Compound, Space group, Case, Functional, Computed minimum direct energy gap [eV]
AlBNAs, R3m, "-3% uniaxial strain along [0001], other dimensions held", HSE06, 1.775